amorphous Al₂O₃ bearing 7.2 OH groups per square nanometer, C atom (bonded to H and 2 C) of intact adsorbed hexafluoroacetylacetone (enol), coverage 0.90 per nm² / r2SCAN+rVV10 (remark: one small patch, and a learned potential made the glass; the surface is metastable, as it has a lower form) / bond distance R(C–H): 1.08 Å / bond distance R(C–C): 1.39 Å / Δz above the uppermost heavy atom of the adsorbate-free surface: 1.5 Å
gaseous bis(trimethylsilyl)tellurium (Te(SiMe3)2), C atom (bonded to 3 H and Si; one of 6 alike), isolated molecule / r2SCAN+rVV10 / bond distance R(C–H): 1.09 Å / bond distance R(C–Si): 1.87 Å